DFT results

Crystal  Symmetry  Case  Theory  Remark  Result
InCd₃  Pm3̄m  -  HSE06  not checked against measurements; the lattice has imaginary phonons at 295 K in one or more functionals  Fermi surface area summed over both spins 36.2 Å⁻²; mean Fermi velocity 17.1 ×10⁵ m/s; density of states at the Fermi level 0.304 states/(eV atom)
methyl alcohol adsorbed on a bare (101̄0)-oriented GaN substrate  -  non-dissociative adsorption, θ = 1.01 nm⁻²  RPBE-D3//r2SCAN+rVV10  not checked against measurements; at best metastable, as a reacted form is lower in r2SCAN+rVV10  adsorption energy (negative if bound) -0.95 eV
hydrogenated amorphous silicon carbide (SiC:H) with 42% H (modelled as Si40C44H60)  -  one Xe atom, at one cell's lowest site, centred 2.87 Å from the nearest atom of the undisturbed glass, closest contact Xe to H 2.90 Å  rev-vdW-DF2 on r2SCAN+rVV10 geometries  not checked against measurements; the glass is a bond-switching model  solution energy (from the free gas, negative if bound) -0.39 eV
non-crystalline In-Ga oxide of metal composition In:Ga = 1:1  -  O atom (bonded to 2 In and 1 Ga; 3.65 Å from the defect) at an O vacancy (charge 0; the missing O was bonded to 2 In and 1 Ga; nearest metals In at 1.8 Å, In at 2.3 Å, Ga at 3.0 Å, Ga at 3.1 Å and Ga at 3.3 Å)  HSE06 on r2SCAN geometries  such values missed their lab check; a learned potential made the glass  quadrupole coupling C_Q of ¹⁷O 6.08 MHz
one yttrium atom on an unsupported, defect-free hexagonal bilayer of SiO₂  -  -  HSE06+rVV10 on r2SCAN+rVV10 geometries  the same calculation in r2SCAN+rVV10 missed its lab check; the path didn't fully converge  energy relative to the free atom (at the transition state for passing through) 0.96 eV
amorphous HfO2 with 6.7 OH per nm²  -  reaction [C2H3O2]* + Hf(NEtMe)4 → NEtMe* + [C2H3O2]Hf(NEtMe)3* (Hf(NEtMe)4 = tetrakis(ethylmethylamido)hafnium) at a full inhibitor layer of acetic acid (bound by AcOH + OH* → C2H3O2* + H2O; 6.7 per nm²), less one molecule per cell,, 1.19 nm² cell  r2SCAN+rVV10  not checked against measurements; one patch of a glass that a learned potential made  reaction energy (from the separated reactants to the adsorbed products) 0.51 eV
moly disilicide  I4/mmm  Ru-for-Si substitution  r2SCAN  -  relaxation volume (225-site supercell) 5.2 Å³; distance from the defect atom to the nearest Mo atom 2.48 Å; displacement of the Ru defect atom from the center of its site 0.22 Å; Bader charge of the Ru defect atom -0.50 e
gas-phase reaction Sb(NMe2)2 → Sb(NMe2) + NMe2  -  -  a collision-limit estimate on PBE0-D3(BJ)  not checked against measurements; a ground state's spin is unsure  log10 of an upper bound on the high-pressure rate constant in s⁻¹ (200 °C) -2.0; log10 of an upper bound on the high-pressure rate constant in s⁻¹ (300 °C) 1.7; log10 of an upper bound on the high-pressure rate constant in s⁻¹ (400 °C) 4.4